Within r2SCAN meta-GGA, a (110)-oriented slab of tin (thickness ≈ 8 Å, Si substituted for the outermost Sn) (remark: doubtful) is found to have a density of states within about 0.2 eV of the Fermi energy of 0.451 states/eV per atom. A (010)-oriented slab of In6Mg5Sr (~7 Å thick ({110} of the parent tetragonal lattice), outermost In replaced by Ga) was studied in MGGAC (remark: doubtful), where its density of states within about 0.2 eV of the Fermi energy equals 0.514 states/eV per atom. Within DFT (PBEsol), cubic HgDy (space group Pm-3m, #221) is found to have a density of states within about 0.2 eV of the Fermi energy of 4.903 states/eV per atom, a ⟨v_F⟩ of 0.890 10⁵ m/s, a spin polarization near E_F of -87.02 % and a largest local spin magnetic moment μ_spin of 4.592 Bohr magnetons. rhombohedral AlGaIrCa(11-20) (space group R3m, #160) (8.5 Å thick film) was studied in r2SCAN+SOC, where its density of states within about 0.2 eV of the Fermi energy equals 0.648 states/eV per atom. orthorhombic trinickel phosphide(001) (space group Cmcm, #63) (13.1 Å thick film) was studied in r2SCAN+rVV10, where its density of states within about 0.2 eV of the Fermi energy equals 0.570 states/eV per atom. Within HSE06 hybrid DFT, Zr2NbCN2 (space group I4/mmm) is found to have a density of states within about 0.2 eV of the Fermi energy of 0.255 states/eV per atom. orthorhombic InLa2Ge(010) (space group Amm2, #38) (6.9 Å thick film) was studied in HSE06 hybrid DFT (remark: doubtful: the cell's symmetry or starting geometry may have kept it from a lower structure), where its density of states within about 0.2 eV of the Fermi energy equals 1.144 states/eV per atom. Within HSE12, orthorhombic CoTa5 (space group Cmmm, #65) is found to have a density of states within about 0.2 eV of the Fermi energy of 0.658 states/eV per atom. Within DFT (PBEsol), rhombohedral CuNiCa2(11-20) (space group R3m, #160) (6.1 Å thick film) is found to have a density of states within about 0.2 eV of the Fermi energy of 0.713 states/eV per atom. Within r2SCAN+SOC, hexagonal SnPtSc (space group P6_3mc, #186) is found to have a density of states within about 0.2 eV of the Fermi energy of 0.609 states/eV per atom. Ta3AsP2 (space group P-6m2) was studied in HISS, where its density of states within about 0.2 eV of the Fermi energy equals 0.111 states/eV per atom. Within HSE06 hybrid DFT, a (100)-oriented slab of Ru5Nb3Ti2 (thickness ≈ 13 Å, indexed as {211} in the underlying cubic cell) is found to have a density of states within about 0.2 eV of the Fermi energy of 0.531 states/eV per atom. Within OFR2, RhCu4Zn5 (space group P4/mmm) is found to have a density of states within about 0.2 eV of the Fermi energy of 0.276 states/eV per atom. monoclinic Cu4Ag(001) (space group C2/m, #12) (8.2 Å thick film) was studied in rev-vdW-DF2 (remark: doubtful), where its density of states within about 0.2 eV of the Fermi energy equals 0.362 states/eV per atom. tetragonal ZnCoIr2(100) (space group I-4m2, #119) (3.7 Å thick film) was studied in HSE06 hybrid DFT, where its density of states within about 0.2 eV of the Fermi energy equals 0.294 states/eV per atom, its spin polarization near E_F equals 23.35 % and its largest local spin magnetic moment μ_spin equals 2.253 Bohr magnetons. Within r2SCAN meta-GGA, hexagonal IrRu (space group P-6m2, #187) is found to have a density of states within about 0.2 eV of the Fermi energy of 0.858 states/eV per atom. Within DFT (PBEsol), monoclinic Sc6As5Se(010) (space group C2/m, #12) (11.5 Å thick film) is found to have a density of states within about 0.2 eV of the Fermi energy of 0.340 states/eV per atom. Within r2SCAN meta-GGA, a (100)-oriented slab of MoTa3 (thickness ≈ 9 Å, indexed as {110} in the underlying cubic cell) is found to have a density of states within about 0.2 eV of the Fermi energy of 0.938 states/eV per atom. Within HSE12, orthorhombic W3NbTa2(010) (space group Cmmm, #65) (13.6 Å thick film) is found to have a density of states within about 0.2 eV of the Fermi energy of 0.630 states/eV per atom. Within DFT (PBEsol), the (0001) surface of CdSb2 (space group P-3m1) (16.4 Å film) is found to have a density of states within about 0.2 eV of the Fermi energy of 0.518 states/eV per atom. Within HSE06 hybrid DFT, a (10-10)-oriented slab of Sn2In3PtY3 (≈13-Å-thick layer, indices in the ordered crystal's lattice basis) is found to have a density of states within about 0.2 eV of the Fermi energy of 0.269 states/eV per atom. hexagonal NbTiGe (space group P-62m, #189) was studied in r2SCAN+SOC, where its density of states within about 0.2 eV of the Fermi energy equals 0.680 states/eV per atom. Within DFT (PBEsol), rhombohedral Cu2Ni3 (space group R-3m, #166) is found to have a density of states within about 0.2 eV of the Fermi energy of 1.130 states/eV per atom, a spin polarization near E_F of -65.17 % and a largest local spin magnetic moment μ_spin of 0.642 Bohr magnetons. Within DFT (PBEsol), triclinic Ir3Ti4(010) (space group P-1, #2) (11.5 Å thick film) is found to have a density of states within about 0.2 eV of the Fermi energy of 0.835 states/eV per atom. monoclinic Zr2Ti3C2N3 (space group C2/m, #12) was studied in TM, where its density of states within about 0.2 eV of the Fermi energy equals 0.329 states/eV per atom. Within r2SCAN meta-GGA, tetragonal SnRhSr(100) (space group P4/nmm, #129) (9.0 Å thick film) is found to have a density of states within about 0.2 eV of the Fermi energy of 0.477 states/eV per atom. Within r2SCAN+D3(BJ), tetragonal Zn5Cu4Pd(110) (space group P4/mmm, #123) (6.3 Å thick film) is found to have a density of states within about 0.2 eV of the Fermi energy of 0.312 states/eV per atom. The (110) surface of Ge2SbTe4 (space group C2/m) (11.6 Å film) was studied in HSEsol, where its density of states within about 0.2 eV of the Fermi energy equals 0.233 states/eV per atom. The (110) surface of AuCu (space group Pm-3m) (6.5 Å film) was studied in DFT (PBEsol) (remark: doubtful), where its density of states within about 0.2 eV of the Fermi energy equals 0.308 states/eV per atom. Within r2SCAN meta-GGA, the (010) surface of ZrRhAs (space group Pnma) (3.9 Å film) is found to have a density of states within about 0.2 eV of the Fermi energy of 0.702 states/eV per atom. A (110)-oriented slab of SnPd (thickness ≈ 10 Å, Ge substituted for the outermost Sn) was studied in DFT (PBEsol), where its density of states within about 0.2 eV of the Fermi energy equals 0.376 states/eV per atom. Within r2SCAN meta-GGA, tetragonal Nb4TiGe3(101) (space group I4/mcm, #140) (11.2 Å thick film) is found to have a density of states within about 0.2 eV of the Fermi energy of 0.625 states/eV per atom.